Experimentally, PbTe (Fm-3m) has a refractive index of 5.7 (infrared) and an electronic permittivity of 32.6 (rock-salt). Within r²SCAN+rVV10 shifted to the HSE06 gap, rock-salt lead telluride in Fm3̄m is found to have a n∞ of 4.70, an optical permittivity ε_opt of 22.1, a n(589 nm) of 8.18, a photon energy hν at the 1 per micron onset of direct absorption of 1.37 eV, a computed optical absorption onset relative to Eg of 0.22 eV and a photon energy hν at the 10 per micron onset of direct absorption of 1.67 eV.

Within r²SCAN+rVV10 shifted to the HSE06 gap, K3La3CeSe8 in R-3m is found to have a n∞ of 2.24, an optical permittivity ε_opt of 5.01, a n(589 nm) of 2.45, a static electronic birefringence of 0.200, a birefringence at 589 nm of 0.327 and a photon energy hν at the 1 per micron onset of direct absorption of 2.41 eV.

In experiments on ZrO2 (phase not stated), the refractive index is 2.19, the electronic permittivity is 4.8 (refractive index squared) and the size of the birefringence is 0.07. Within r²SCAN shifted to the HSE06 gap, orthorhombic-I zirconia in Pbca is found to have a n∞ of 2.15, an optical permittivity ε_opt of 4.64, a n(589 nm) of 2.20, a static electronic birefringence of 0.059, a birefringence at 589 nm of 0.064 and an Abbe's number of 40.

Within r²SCAN+rVV10 shifted to the HSE06 gap, NaLiAg2Cl4 in Pmn21 is found to have a n∞ of 1.87, an optical permittivity ε_opt of 3.50, a n(589 nm) of 1.91, a static electronic birefringence of 0.011, a birefringence at 589 nm of 0.012 and an Abbe's number of 32.